Simulation summary

A Zn atom (bonded to 3 O; 3.46 Å from the defect) at interstitial H (charge -1; as H on metal; nearest metals In at 1.7 Å, Zn at 3.0 Å, Ga at 3.2 Å, Zn at 3.4 Å and Zn at 3.5 Å) in InGaZnO4 quenched into the amorphous state at 270 K ps⁻¹ was studied in r2SCAN (remark: not checked against measurements; a learned potential made the glass; usually not the lowest form at this charge; without the cell's charged background, about 0.2 eV higher per unit of positive charge; with the core hole its sign may differ), where its initial-state Zn 1s binding-energy shift (relative to its element's mean in the defect-free film) equals 0.64 eV and its initial-state Zn 1s binding-energy shift (relative to the same atom without the defect) equals -0.17 eV.